Computed values

formula & space group & theory & mean electron mass [m_e] \\
\hline
CdAlPS & R3m & GGA-PBEsol & 0.17 \\